First-principles data

At the hybrid DFT (HSE06) level, substitutional Mg in diamond-cubic Ge (Fd-3m) (at the measured lattice, charge -1, spin 1/2, about Cs symmetry, nucleus: Ge with 3 Ge at 2.42 to 2.44 Å and 1 Mg at 2.51 Å, 4.17 Å from the atom with the most spin, mean of 2 alike) (remark: not fully relaxed; probably depends on the cell's size; sensitive to the k-mesh; the isotropic part lacks core polarization) shows an isotropic ⁷³Ge hyperfine constant of -5.31 MHz and a ⁷³Ge axial hyperfine parameter b (defined by A∥ = a + 2b) of -2.09 MHz.